Calculated properties

LuCuO3 (Pnma)
functional: r2SCAN
mass density: 8.80 g cm⁻³
decomposition energy (negative if stable): 47 meV atom⁻¹
energy of cohesion: 5.59 eV atom⁻¹

Sc3SiS2 (Immm)
functional: r2SCAN+rVV10
remark: 93% if the elements aren't told apart
dominant facet family's share of the equilibrium crystal shape (ECS) area: 60 %

BiNdOS2 (P4/nmm)
functional: HSE06
remark: 4f levels left out
calculated E_gap: 1.19 eV

lautite (CuAsS), (201) facet
functional: r2SCAN
work function Φ: 4.61 eV

Bi2Ag(0001) (P31m)
functional: r2SCAN+D4
surface energy per unit area: 0.49 J m⁻²

PbGeB2O6 (R-3)
functional: r2SCAN
magnetization M: 0.00 Bohr magnetons per atom

BeNb4C2(130) (Cmcm)
functional: RPBE
ΔE_N (RPBE): -2.68 eV

Zn2Pr2I (P-6m2)
functional: r2SCAN
remark: 4f moments left out
magnetization M: 0.00 Bohr magnetons per atom

chalcopyrite-type CuPN2
functional: a calculation of effective masses (r2SCAN on HSE06's structure, without spin-orbit coupling)
splitting between the top two valence bands at the VBM: 0.23 eV

LaMgNi2 (Pmma)
functional: r2SCAN
modulus of rigidity (G): 23 GPa
elastic modulus: 61 GPa

ZnNiSi2O6 (Pbca), neutral Ni vacancy, Ni-rich
functional: r2SCAN+U
formation enthalpy: 5.64 eV

kesterite Cu2ZnSnSe4 (I-4)
functional: the study of doping limits (r2SCAN, against HSE06's band edges)
E_CBM − E_pin for n-type doping: 0.17 eV
Fermi-level limit for hole doping, measured upward from the top of the valence band: 0.12 eV
lower of the n-type and p-type doping limits: 0.12 eV

Tl2Ti4O9 (C2/m)
functional: HSE06
calculated smallest direct gap: 4.12 eV
calculated fundamental gap including spin–orbit effects: 3.87 eV

BiPd9Ti2 (P4/mmm), temperature: 1200
functional: PET-MAD, by classical dynamics
average coefficient of linear thermal expansion between 300 K and 1200 K from MD simulations using a universal machine-learning potential: 17.0 ×10⁻⁶ K⁻¹

Ni6NbHf (Pmm2)
functional: r2SCAN
average volume per atom: 12.3 Å³/atom

Hg2Mg3Se5 (I-4m2), compare: mixture
functional: PBEsol
V0 (PBEsol): 27.21 Å³/atom
PBEsol formation energy: -0.802 eV atom⁻¹

FeCoBi2O6 (R3)
functional: r2SCAN
magnetization M: 0.00 Bohr magnetons per atom

YZr2N3 (Immm), neutral N vacancy, N-rich
functional: r2SCAN
formation enthalpy: 3.72 eV

GaSrAs (Pnma)
functional: r2SCAN
modulus of rigidity (G): 28 GPa
elastic modulus: 69 GPa

GaMg2PN4 (Pc)
functional: HSE06
calculated E_gap: 4.84 eV

Na2Au5Sn3 (P-4m2)
functional: r2SCAN
heat of formation: -0.21 eV atom⁻¹

SrMgC2O6 (R-3)
functional: a learned potential, on slabs that it relaxed and DFT didn't
area-weighted surface energy of the Wulff shape (MLIP-relaxed slabs, no DFT relaxation): 0.61 J m⁻²
percentage area of the dominant form in the equilibrium habit, from slabs optimised with a machine-learned interatomic potential and not DFT: 81 %
equilibrium crystal shape (ECS) flatness (slabs relaxed by ML potential, not DFT): 1.337
elongation of the Wulff polyhedron based on surface slabs relaxed by a machine-learned force field instead of DFT: 1
ECS sphericity from MLFF-relaxed slabs without DFT relaxation: 0.86

Al2Sr3O6(11-20) (R-3m)
functional: HSE06, as a correction to r2SCAN+rVV10
remark: a learned potential puts a cut that couldn't be used 1.03 J/m² lower; the crystal distorts in a learned potential
E_vac − E_VBM (HSE06): 4.79 eV
EA (HSE06, most stable surface): -0.15 eV

Cu4Zr3Ge2 (P-62m)
functional: r2SCAN
heat of formation: -0.53 eV atom⁻¹

HfSeI (P4_2/mmc)
functional: r2SCAN+rVV10
bulk modulus B0: 47 GPa

InAsSe (P2_1/m)
functional: HSE06
calculated E_gap: 0.91 eV

Ni12Fe17(100) (I-43m)
functional: RPBE
ΔE_O (RPBE): -0.422 eV

LaNiAg (Pnma)
functional: r2SCAN
magnetization M: 0.00 Bohr magnetons per atom

Sc6CN2(20-1) (C2/m)
functional: PET-MAD, on structures that it relaxed and DFT didn't
remark: on (20−1), next to Sc
dissociation barrier of adsorbed N2 (MLIP, on MLIP-relaxed structures): 1.26 eV
co-adsorption energy of neighbouring N2 fragments from a machine-learning interatomic potential at its own optimised geometries: -3.20 eV

Mn2SbTe (P-6m2)
functional: r2SCAN
average volume per atom: 23.4 Å³/atom

half-Heusler PtYSb
functional: r2SCAN+rVV10
heat of formation: -1.34 eV atom⁻¹

InSbS4 (P2/m), neutral V_S center
functional: r2SCAN+rVV10
net moment change per monovacancy (ΔM_vac): 0.00 μB